DFT results

| crystal | symmetry | case | theory | result |
|---|---|---|---|---|
| In2WN4 | P21/c | - | r2SCAN meta-GGA | density 6.50 g/cm³; energy above competing phases 98 meV/atom; cohesive energy 4.72 eV/atom |
| Mg5CrAs4 | P21/c | - | r²SCAN+rVV10 | volume 20.6 Å³ per atom |
| Ho8Ir24B5 | Pm-3m | plane: (1 1 1), along: 1 1 -2 | r2SCAN meta-GGA | ideal shear strength 13.5 GPa; shear strain at the peak stress 18 % |
| BaBe2P2 | I4/mmm | - | HSE06 hybrid DFT | calculated band gap 0.83 eV |